Crystal, Case, Method, Remark, "net GPC (Rh, 100 °C) [atoms/nm²]"
Rh(CH2CHCH2)(CO)2/NH3 thermal ALD process for Rh on Rh(111), "doses: 10 Pa for 2 s then 100 Pa for 10 s, with 5 s purges", a mean-field microkinetic model on rev-vdW-DF2 (worse than guessing on published processes), "this model missed its lab check; the model has no sink for the precursor's carbon, so any that stays limits growth; no growth of Rh, with solid C favoured; that may be false, as this functional puts deposition too far uphill", 0.00